crystal	space group	case	functional	result
Ga2SnSi3O11	#1	on the lattice of Al2SnSi3O11	r2SCAN+D3(BJ)	average distance from each atom to its closest neighbor 1.681 Å; mean distance between the gallium site and the 5 closest atoms 1.920 Å
Mg2HgZnS4	#8	+3% biaxial strain in the (010) plane, other dimensions held	hybrid DFT (HSE06)	average distance from each atom to its closest neighbor 2.460 Å; shortest center-to-vertex distance in the Zn coordination polyhedron 2.405 Å; largest Zn–ligand distance in the first coordination shell 2.422 Å
C6H12AgN2O8	#2	+2.4% biaxial strain in the (001) plane, other dimensions held	r2SCAN+D3(BJ)	average distance from each atom to its closest neighbor 1.155 Å; shortest center-to-vertex distance in the N coordination polyhedron 1.287 Å; largest N–ligand distance in the first coordination shell 1.352 Å
WC-type molybdenum monocarbide	-	+2% uniaxial strain along [1-100], other dimensions held	DFT (r2SCAN)	average distance from each atom to its closest neighbor 2.202 Å; shortest center-to-vertex distance in the C coordination polyhedron 2.202 Å; largest C–ligand distance in the first coordination shell 2.214 Å
LiNi2	#62	on the lattice of MgNi2	DFT (r2SCAN)	average distance from each atom to its closest neighbor 2.467 Å; mean distance between the lithium site and the 12 closest atoms 2.620 Å
VWB4	Pmmm	+2% uniaxial strain along [100], other dimensions held	DFT (r2SCAN)	average distance from each atom to its closest neighbor 1.942 Å; shortest center-to-vertex distance in the W coordination polyhedron 2.360 Å; largest W–ligand distance in the first coordination shell 2.374 Å
YS2 (yttrium disulfide)	#12	on the lattice of LuS2	hybrid DFT (HSE06)	average distance from each atom to its closest neighbor 2.481 Å; mean distance between the yttrium site and the 7 closest atoms 2.756 Å
2H-YCuO2	P63/mmc	-4.5% biaxial strain in the (0001) plane, other dimensions held	hybrid DFT (HSE06)	average distance from each atom to its closest neighbor 1.899 Å; shortest center-to-vertex distance in the Cu coordination polyhedron 1.796 Å; largest Cu–ligand distance in the first coordination shell 1.796 Å
NbCrMo2C2N2	#164	+3% uniaxial strain along [11-20], other dimensions held	DFT (r2SCAN)	average distance from each atom to its closest neighbor 2.147 Å; shortest center-to-vertex distance in the N coordination polyhedron 2.091 Å; largest N–ligand distance in the first coordination shell 2.239 Å
Ba2Ag2Zn4GaPb	#5	-2.4% uniaxial strain along [010], other dimensions held	DFT (r2SCAN)	average distance from each atom to its closest neighbor 2.778 Å; shortest center-to-vertex distance in the Ga coordination polyhedron 2.480 Å; largest Ga–ligand distance in the first coordination shell 2.615 Å
SnF2	P4/nmm	on the lattice of PbF2	hybrid DFT (HSE06)	average distance from each atom to its closest neighbor 2.554 Å; mean distance between the tin site and the 9 closest atoms 2.639 Å
Li2MnSnSe4	#82	+3% biaxial strain in the (110) plane, other dimensions held	DFT (r2SCAN)	average distance from each atom to its closest neighbor 2.578 Å; shortest center-to-vertex distance in the Li coordination polyhedron 2.606 Å; largest Li–ligand distance in the first coordination shell 2.676 Å
HfAuMn	#107	on the lattice of HfPdMn	DFT (PBEsol)	average distance from each atom to its closest neighbor 2.723 Å; mean distance between the gold site and the 14 closest atoms 2.943 Å
MgBi2O6	#136	+2% biaxial strain in the (001) plane, other dimensions held	DFT (r2SCAN)	average distance from each atom to its closest neighbor 2.113 Å; shortest center-to-vertex distance in the Bi coordination polyhedron 2.113 Å; largest Bi–ligand distance in the first coordination shell 2.149 Å
C6Br6	#14	on the lattice of C6I6	HSE06+D3	average distance from each atom to its closest neighbor 1.635 Å; average Br-site bond length (first coordination sphere) 1.872 Å
RbTlAg2Te2	P-3m1	on the lattice of RbKAg2Te2	hybrid DFT (HSE06)	average distance from each atom to its closest neighbor 3.093 Å; mean distance between the thallium site and the 12 closest atoms 3.627 Å
Zr2Co2Ni	#71	+1.6% biaxial strain in the (001) plane, other dimensions held	DFT (r2SCAN)	average distance from each atom to its closest neighbor 2.436 Å; shortest center-to-vertex distance in the Co coordination polyhedron 2.269 Å; largest Co–ligand distance in the first coordination shell 2.843 Å
rorisite (CaFCl)	P4/nmm	+2.4% biaxial strain in the (001) plane, other dimensions held	hybrid DFT (HSE06)	average distance from each atom to its closest neighbor 2.597 Å; shortest center-to-vertex distance in the Cl coordination polyhedron 3.028 Å; largest Cl–ligand distance in the first coordination shell 3.480 Å
orpiment (arsenic(III) sulfide)	-	+2% biaxial strain in the (010) plane, other dimensions held	r2SCAN+D3(BJ)	average distance from each atom to its closest neighbor 2.272 Å; shortest center-to-vertex distance in the S coordination polyhedron 2.255 Å; largest S–ligand distance in the first coordination shell 2.304 Å
CoIn3	#136	+2.25% uniaxial strain along [110], other dimensions held	DFT (r2SCAN)	average distance from each atom to its closest neighbor 2.612 Å; shortest center-to-vertex distance in the Co coordination polyhedron 2.589 Å; largest Co–ligand distance in the first coordination shell 3.026 Å
Ge7S2SeTe4	#160	+1.6% biaxial strain in the (0001) plane, other dimensions held	DFT (r2SCAN)	average distance from each atom to its closest neighbor 2.726 Å; shortest center-to-vertex distance in the Ge coordination polyhedron 2.600 Å; largest Ge–ligand distance in the first coordination shell 3.315 Å
Hf2GaN	#166	-1.5% uniaxial strain along [11-20], other dimensions held	DFT (r2SCAN)	average distance from each atom to its closest neighbor 2.377 Å; shortest center-to-vertex distance in the N coordination polyhedron 2.219 Å; largest N–ligand distance in the first coordination shell 2.239 Å
ZnS (zinc sulphide)	#156	-2.4% biaxial strain in the (11-20) plane, other dimensions held	DFT (r2SCAN)	average distance from each atom to its closest neighbor 2.291 Å; shortest center-to-vertex distance in the S coordination polyhedron 2.287 Å; largest S–ligand distance in the first coordination shell 2.302 Å
Fe4Co3Ni	#139	on the lattice of Fe4Co3Pt	DFT (PBEsol)	average distance from each atom to its closest neighbor 2.471 Å; mean distance between the nickel site and the 12 closest atoms 2.573 Å